Computed values

Crystal & Space group & System & Theory & Remark & Result \\
\hline
TiN(100) (clean surface) & - & Si atom (in H2ISi; bonded to 2 H and I, and to Ti of the surface) of the adsorbed product of the step SiH2I2 → SiH2I* + I*, coverage 0.86 per nm² & r²SCAN on r²SCAN+rVV10 geometries & the program warned about the relaxation's electronic state; the product may have lower forms & Si Bader charge (ground state) 1.32 e; Si Bader charge (core-hole state, incl. hole charge) 0.59 e; Bader electrons gained by the adsorbate upon core-hole creation (overestimates the charge transfer) 0.80 \\
C1 Zr1 & Fm-3m & Si_i defect & r2SCAN & - & QTAIM atomic charge q(Si) 2.38 e; Si magnetic moment 0 μ_B; Ω_rel 16.7 Å^3; nearest Si–C separation 1.91 Å; nearest Si–Zr separation 2.40 Å \\
pristine Mo(110) & - & Si atom (bonded to C and 3 Cl) of intact adsorbed SiMeCl3, coverage 0.89 per nm² & r²SCAN on r²SCAN+rVV10 geometries & at best metastable, as a reacted form is lower & Si Bader charge (ground state) 2.81 e; Si Bader charge (core-hole state, incl. hole charge) 1.82 e; Bader electrons gained by the adsorbate upon core-hole creation (overestimates the charge transfer) 0.82 \\
ScAl & Pm-3m & Si on Sc's site & r2SCAN & - & QTAIM atomic charge q(Si) -2.03 e; Si magnetic moment 0 μ_B; Ω_rel -3.2 Å^3; nearest Si–Al separation 2.64 Å; nearest Si–Sc separation 2.95 Å \\
interstitial Si in amorphous TaB2 & - & relaxed from the largest voids, mean over sites & r2SCAN & a learned potential made the glass & net Bader charge on Si in the relaxed resting position 0.64 e; Bader volume of Si at its equilibrium site 10.7 Å^3; magnetic moment of Si at rest 0 μ_B; nearest-neighbour distance from Si at its equilibrium position 2.02 Å \\
4H-SiC & P63mc & Si on C's site next to vanadium (V, which isn't a vacancy) on Si's site, 4H polytype, charge +3, on the C site with 4 Si at 1.88 to 1.90 Å & r2SCAN & - & Si Bader charge (mean of 3 atoms, 2.0 Å from defect centre) 2.09 e; C Bader charge (mean of 2 atoms, 2.5 Å from defect centre) -2.58 e; C Bader charge (mean of 2 atoms, 2.6 Å from defect centre) -2.62 e; atoms-in-molecules (AIM) charge of one silicon atom 2.8 Å from the defect's center 2.34 e; Si Bader charge (mean of 2 atoms, 3.0 Å from defect centre) 2.67 e; atoms-in-molecules (AIM) charge of one silicon atom 3.1 Å from the defect's center 2.70 e \\
HfSiO4 & I41/amd & Si on Hf's site next to a vacancy of O, charge -2 & r2SCAN & - & atoms-in-molecules (AIM) charge of one silicon atom 1.2 Å from the defect's center 1.71 e; Bader charge of one O atom 2.3 Å from the defect center (lower value of the 2 types at that distance) -1.59 e; Bader charge of one O atom 2.3 Å from the defect center (higher value of the 2 types at that distance) -1.49 e; atoms-in-molecules (AIM) charge of one oxygen atom 2.5 Å from the defect's center -1.49 e; atoms-in-molecules (AIM) charge of one silicon atom 2.5 Å from the defect's center 1.88 e; atoms-in-molecules (AIM) charge of one oxygen atom 2.6 Å from the defect's center -1.48 e \\
a-HfO2 between two TaN(001) contacts (4.8 extra O/nm²) & - & added Si atom (bonded to 4 O at 1.60 to 1.68 Å; 3.0 Å into the amorphous HfO2 from the electrode's outer plane) at Si on Hf's site (3.0 Å into the amorphous HfO2 from the electrode's outer plane) in a stack & r2SCAN & one small model of the interface; the stack has a lower, rebuilt form; includes a wider rearrangement of the stack & Si Bader charge (ground state) 3.31 e; core-hole-induced increase in on-site electron occupation for bands within about 1 eV of E_F 0.03 \\
bare NiSi(010), in the setting Pnma, whose b is the shortest axis & - & surface Si atom (bonded to 4 Ni and Si, and to N of the adsorbate; 0.1 Å above the adsorbate-free surface's top heavy atom; one of 2 alike) beside intact adsorbed Hf(NEtMe)4, coverage 0.44 per nm² & r²SCAN on r²SCAN+rVV10 geometries & the thin slab distorts; the surface is metastable, as it has a lower form & Si Bader charge (ground state) 0.76 e; Si Bader charge (core-hole state, incl. hole charge) 0.02 e; full span of initial-state Si 2p3/2 XPS shifts within the set of like atoms (highest − lowest) 0.07 eV \\
clean (100) surface of silicon with p(2×2) ordering of buckled dimers & - & surface Si atom (bonded to H and 3 Si; 0.2 Å below the adsorbate-free surface's top heavy atom) beside reacted SiH2(NHtBu)2 (split into C8H21N2Si (on Si) and H (on Si)), coverage 0.42 per nm² & r²SCAN on r²SCAN+rVV10 geometries & other products may be lower & Si Bader charge (ground state) 0.62 e; Si Bader charge (core-hole state, incl. hole charge) -0.62 e \\
bare (001) surface of C54-TiSi2 & - & surface Si atom (bonded to 2 Si and 4 Ti, and to Si of the adsorbate; 0.1 Å below the adsorbate-free surface's top heavy atom; one of 2 alike) beside reacted SiBr4 (split into Br2Si (on Si and Ti) and 2 × Br (on Ti)), coverage 0.64 per nm² & r²SCAN on r²SCAN+rVV10 geometries & the thin slab distorts; the surface is metastable, as it has a lower form; other products may be lower & Si Bader charge (ground state) -0.30 e; Si Bader charge (core-hole state, incl. hole charge) -1.38 e \\
a-SiO2 between two TiN(001) contacts (1.7 extra O/nm²) & - & Si atom (bonded to 2 O at 1.63 to 1.70 Å and 2 N at 1.64 to 1.76 Å; bonded to the added N; 2.1 Å into the amorphous SiO2 from the electrode's outer plane) at N on O's site (1.9 Å into the amorphous SiO2 from the electrode's outer plane) in a stack & r2SCAN & one small model of the interface & Si Bader charge (ground state) 3.25 e; core-hole-induced increase in on-site electron occupation for bands within about 1 eV of E_F 0.05 \\
AlN(10-10) (clean surface) & - & Si atom (in SiH3; bonded to 3 H, and to N of the surface) of the adsorbed product of the step SiH3(NiPr2) → SiH3* + NiPr2*, coverage 1.08 per nm² & r²SCAN on r²SCAN+rVV10 geometries & the product may have lower forms & Si Bader charge (ground state) 2.70 e; Si Bader charge (core-hole state, incl. hole charge) 1.96 e; Bader electrons gained by the adsorbate upon core-hole creation (overestimates the charge transfer) 0.44 \\
C1 Mo2 & Pbcn & vacancy-assisted silicon migration, on Mo's site, paired with a vacancy of Mo, axes a < c < b & r2SCAN & - & Q_B(Si, TS) from Bader charge analysis 1.09 e; magnetic moment of Si at the transition state 0 μ_B; relaxation volume at the saddle point -4.3 Å^3; minimum Si-C distance at the transition state 2.00 Å; minimum Si-Mo distance at the transition state 2.41 Å \\
monoclinic ZrO2 & P21/c & La on Zr's site next to Si on Zr's site, charge -1, atom: Si with 4 O at 1.63 to 1.69 Å, part of the defect & r2SCAN & - & net Bader charge on Si in the ground state 3.16 e \\
Ir1 O2 & P42/mnm & Si_i migration & r2SCAN & - & QTAIM charge of Si in the ground-state configuration 3.26 e; magnetic moment of Si in the lowest-energy state 0 μ_B; ΔV_rel (ground state) 15.3 Å^3; minimum Si-O distance in the ground state 1.67 Å \\